Calculated properties

RbTlCu2Br4 [No. 23]
functional: r2SCAN+SOC
r2SCAN gap with the coupling: 2.26 eV

C7H16B9N [No. 9]
functional: r2SCAN+SOC
r2SCAN gap with the coupling: 2.72 eV